Calculated properties

* Hf2GeSiO8 (space group I-4m2): LAK hole effective mass (harmonic mean over directions) 2.635 m_e
* Ba2 O6 Ti1 Zr1 (space group P4/mmm), -1% biaxial strain in the (110) plane: DFT (r2SCAN) (remark: doubtful) hole effective mass (harmonic mean over directions) 1.346 m_e
* O2 Sn1 Zn1 (space group P4mm), at 3 GPa: r²SCAN+rVV10 hole effective mass (harmonic mean over directions) 0.648 m_e
* Ge1 O4 Sn1 (space group P321), at 1 GPa: DFT (PBEsol) hole effective mass (harmonic mean over directions) 1.515 m_e
* Mo1 Se4 W1, free-standing 2D crystal: DFT (PBEsol) hole effective mass (harmonic mean over directions) 0.533 m_e
* B1 O4 V1 (space group I-4), -0.8% uniaxial strain along [110]: DFT (PBEsol) hole effective mass (harmonic mean over directions) 2.190 m_e, total energy per atom referenced to zero strain 0.384 meV/atom, longitudinal stress in uniaxial tension (+) or compression (−) -0.379 GPa
* Ba3 O9 Sn1 Ti2 (space group Cmmm), -1% biaxial strain in the (001) plane: DFT (r2SCAN) (remark: doubtful) hole effective mass (harmonic mean over directions) 1.213 m_e
* Mo1 S1 Se1 (space group P-6m2), +1.2% biaxial strain in the (0001) plane: GFN1-xTB (tight binding) (remark: doubtful: it relaxed to a cell whose proportions differ from the given one's by over 8%) hole effective mass (harmonic mean over directions) 1.420 m_e, total energy per atom referenced to zero strain 2.852 meV/atom, average in-plane stress (tensile positive) 1.965 GPa
* SbCl3 (space group R-3), at 1 GPa: rev-vdW-DF2 hole effective mass (harmonic mean over directions) 2.041 m_e
* S1 Se2 Zn3 (space group P3m1), +0.5% uniaxial strain along [1-100]: DFT (PBEsol) hole effective mass (harmonic mean over directions) 0.258 m_e, total energy per atom referenced to zero strain 0.106 meV/atom, longitudinal stress in uniaxial tension (+) or compression (−) 0.416 GPa
* Ga1 P1 Se4 (space group I-4), -3.6% biaxial strain in the (001) plane, other dimensions held: RPBE hole effective mass (harmonic mean over directions) 0.786 m_e, total energy per atom referenced to zero strain 7.463 meV/atom, average in-plane stress (tensile positive) -1.076 GPa
* La1 O6 Sc1 Y2 (space group R3): DFT (r2SCAN) hole effective mass (harmonic mean over directions) 1.716 m_e
* Mg4 O8 Pb1 Si1 (space group F-43m): PBEsol+U (remark: doubtful) hole effective mass (harmonic mean over directions) 3.438 m_e
* Al1 Cd1 In1 O4 (space group R3m): PBE+D3(BJ) hole effective mass (harmonic mean over directions) 2.783 m_e
* Cs2 F3 I3 Pt1 (space group Fmm2): DFT (r2SCAN) (remark: doubtful) hole effective mass (harmonic mean over directions) 0.657 m_e
* Pt1 S4 Sn1 (space group P2/m): DFT-LDA hole effective mass (harmonic mean over directions) 0.467 m_e
* Al2 La1 Lu1 O6 (space group Pmma), -2.4% biaxial strain in the (010) plane: DFT (PBE) (remark: doubtful) hole effective mass (harmonic mean over directions) 1.429 m_e
* γ-MgH2: DFT (PBEsol) hole effective mass (harmonic mean over directions) 1.088 m_e
* Cd4Zn3S7 (space group Imm2): DFT (PBE) hole effective mass (harmonic mean over directions) 0.395 m_e
* Al5P4Sb (space group Imm2): revPBE+D3(BJ) hole effective mass (harmonic mean over directions) 0.354 m_e
* Bi1 Sb1 Te3 (space group Pmc21), +0.8% biaxial strain in the (001) plane: PBE+D3(BJ) hole effective mass (harmonic mean over directions) 0.165 m_e, total energy per atom referenced to zero strain 0.753 meV/atom, average in-plane stress (tensile positive) 0.482 GPa [observed: Bi1 Sb1 Te3 (R-3m): hole mass 0.14 m_e (single crystal, cyclotron mass, field normal to sample surface, p-type metallic sample, Shubnikov-de Haas oscillations)]
* HfSiC2 (space group P3m1): rSCAN hole effective mass (harmonic mean over directions) 1.073 m_e
* Al3 As3 B2 P2 (space group R3m), -3% biaxial strain in the (11-20) plane, other dimensions held: DFT (PBE) hole effective mass (harmonic mean over directions) 0.322 m_e, total energy per atom referenced to zero strain 25.76 meV/atom, average in-plane stress (tensile positive) -7.814 GPa
* S7 Se1 Sn4 (space group R3m): DFT-LDA (remark: doubtful) hole effective mass (harmonic mean over directions) 0.782 m_e